Computed values

Q: What does GGA-PBEsol give for CaLaPb in I4/mmm, No. 139?
A: The formation energy from the elements is -0.54 eV atom⁻¹.